Ag₃NSeO₃ (space group R3c, #161) was studied in r²SCAN (remark: signs depend on the cell's orientation), where its piezoelectric stress coefficient e15 equals -0.10 C m⁻², its piezoelectric stress coefficient e22 equals 0.05 C m⁻², its piezoelectric stress coefficient e31 equals 0.16 C m⁻² and its piezoelectric stress coefficient e33 equals 0.80 C m⁻².
Within PBEsol with spin–orbit coupling, HfTi2N (space group Cmmm) is found to have a phonon cutoff energy of 83 meV.
Within r2SCAN+rVV10, Si₂Se (space group Cmcm, #63) is found to have a phonon free energy at 50 K of 51 meV/atom, a phonon free energy at 100 K of 48 meV/atom, a phonon free energy at 200 K of 34 meV/atom, a phonon free energy at 298 K of 11 meV/atom, a phonon free energy at 600 K of -97 meV/atom and a phonon free energy at 1000 K of -297 meV/atom.
NiTiF₆ (space group R3̄, #148) (absolute temperature 300 K) was studied in r2SCAN+U, where its phonon thermal conductivity equals 6.3 W/m·K, its lattice thermal conductivity κ_pure of isotopically pure material equals 6.3 W/m·K, its lattice thermal conductivity of a polycrystal with 100 nm grains equals 5.0 W/m·K, its lattice thermal diffusivity equals 2.3 mm²/s, its isochoric heat capacity per unit volume equals 2.68 MJ/(m³ K) and its mode-heat-capacity-weighted average anharmonic linewidth as a percentage of frequency equals 2.5.